First-principles data

GeCu2O4 (space group No. 15), sulfur at the oxygen position (S_O), 1 in every 16 substituted by PBEsol (remark: doubtful: it relaxed to a cell whose proportions differ from the given one's by over 8%) -> computed largest spacing between adjacent energy levels near the Fermi level 0.325 eV, computed gap between the highest occupied and lowest unoccupied levels 0.000 eV
BeHgS2 (space group No. 122) by MACE-MPA-0+D3(BJ) (machine-learned potential) -> lowest zone-centre optic mode frequency (negative when imaginary) 49.77 1/cm
RuPtNi3Al5 (space group P4mm), (110) surface, 6.3 Å film by PBEsol -> electron work function 4.8 eV
LiFeCl4 (space group I-4) by PBEsol -> elastic tensor component C33 11.66 GPa, elastic tensor component C44 4.81 GPa, maximum atom-resolved spin moment 3.672 Bohr magnetons, longitudinal wave speed cL in a polycrystal 2.088 km/s
Lu3TaO7 (space group No. 20), lead at the lutetium position (Pb_Lu) (7-fold site), 1 in every 12 substituted by HSE06 -> computed largest spacing between adjacent energy levels near the Fermi level 2.338 eV, computed gap between the highest occupied and lowest unoccupied levels 1.196 eV, net spin magnetisation per cell 1 Bohr magnetons, maximum atom-resolved spin moment 0.226 Bohr magnetons
Ti3PtSe6 (space group R-3), neutral Pt-on-Ti antisite (site 2 of 2), 30-atom cell by PBEsol (remark: doubtful: the average over energy may be far from the value at the Fermi level itself, and can even change the other way) -> density of states within about 0.4 eV of the Fermi energy 0.532 states/eV per atom
Ga2B3N5 (space group Cm), neutral N vacancy (site 2 of 5), 30-atom cell, from the pure elements by HSE06 -> formation energy 3.0 eV
Bi3Sb3S4Te5 (space group P1), Mg substituting for Bi (next to 3 S and 3 Te), 1 in 6 by rVV10 -> substitution energy -1.2 eV
ScRhCuSi2 (space group No. 119) by PBEsol -> volume per atom 15 Å³/atom
Pd3Ag2Sn (space group No. 10), zinc at the palladium position (Zn_Pd) (next to 6 Ag, 4 Pd and 2 Sn), 1 in every 12 substituted by vdW-DF2 -> density of states within about 0.4 eV of the Fermi energy 0.357 states/eV per atom
ordered Mg0.125Cd0.125Zn0.75S (space group No. 111), neutral vacant zinc site (Va_Zn) (site 3 of 3), 32-site supercell, all Δμ = 0 relative to the elemental phases by PBEsol -> formation energy 4.1 eV
In3Sn (space group P4/mmm), neutral B interstitial, 32-atom cell by r²SCAN+D3(BJ) -> density of states within about 0.4 eV of the Fermi energy 0.444 states/eV per atom
Cs2CdS2 (space group Ibam), P substituting for S, 1 in 12 by PBEsol -> net spin magnetisation per cell 1 Bohr magnetons, maximum atom-resolved spin moment 0.495 Bohr magnetons
Sc3FeC4 (space group No. 71), (100)-oriented surface, 5.0 Å thick by r²SCAN -> mean nearest-neighbour (NN) spacing 1.822 angstrom, height difference between the highest and lowest nuclei in the film 3.385 angstrom, closest atom–atom distance 1.342 angstrom
chalcopyrite silver gallium selenide, lead at the gallium position (Pb_Ga), 1 in every 8 substituted by HSE06 -> computed largest spacing between adjacent energy levels near the Fermi level 0.675 eV, computed gap between the highest occupied and lowest unoccupied levels 0.000 eV [experiment: undoped AgGaSe2 (chalcopyrite, I-42d): band gap 1.8 eV (298 K, direct)]
Hf2S3 (space group R-3), (11-20) surface, 9.1 Å film by r²SCAN -> density of states within about 0.2 eV of the Fermi energy 0.334 states/eV per atom
ordered Cd0.75Zn0.25S0.5Se0.5 (space group No. 38), (010)-oriented surface, 15.8 Å thick by TASK -> ionization potential (IP) 5.2 eV
VMoFe2 (space group No. 123), (110)-oriented surface, 3.9 Å thick by SCAN+rVV10 (remark: doubtful) -> density of states within about 0.2 eV of the Fermi energy 1.009 states/eV per atom, DOS spin polarization near EF -41.93 %, maximum atom-resolved spin moment 2.190 Bohr magnetons
PdPtGe (space group No. 119), cobalt at the platinum position (Co_Pt), Co doping level: 25% by HSE06 -> density of states within about 0.4 eV of the Fermi energy 0.290 states/eV per atom
BeZnSe2 (space group No. 31), (100)-oriented surface, 9.5 Å thick by HSE06 -> ionization potential (IP) 6.4 eV
Ba3Au3Ag2 (space group No. 11) by MS-B86bl -> density of states within about 0.4 eV of the Fermi energy 0.453 states/eV per atom
Li2PbF6 (lithium hexafluoroplumbate) (space group No. 162), (11-20)-oriented surface, 10.1 Å thick by PBEsol -> mean nearest-neighbour (NN) spacing 1.953 angstrom, height difference between the highest and lowest nuclei in the film 9.374 angstrom, closest atom–atom distance 1.709 angstrom
Ba2Ag2Se3 (space group P-1), neutral Ag vacancy (site 2 of 2), 28-atom cell, from the pure elements by r²SCAN -> formation energy 0.9 eV
ScPd (space group No. 63), (010)-oriented surface, 9.8 Å thick by HSEsol -> density of states within about 0.2 eV of the Fermi energy 0.535 states/eV per atom